First-principles data

compound  case  theory  remark  areal density of Zn(film)–Ta(electrode) contacts [per nm²]  shortest distance from a film zinc atom to an electrode tantalum atom [Å]  avg. contact length, film Zn to electrode Ta [Å]  areal density of Mg(film)–Ta(electrode) contacts [per nm²]  shortest distance from a film magnesium atom to an electrode tantalum atom [Å]  avg. contact length, film Mg to electrode Ta [Å]
short-circuited TaC(111)/Zn₀.₆₇Mg₀.₃₃O(0001)/TaC(111) capacitor with a wurtzite film and Ta-terminated electrodes  8 cation planes thick, ordered alloy with zigzag chains of the rarer cation, rock-salt TaC strained to fit the film, single domain, at the interface that the polarization points toward  r2SCAN+rVV10  not checked against measurements; an interface reacted  22.0  2.84  2.84  11.0  3.12  3.13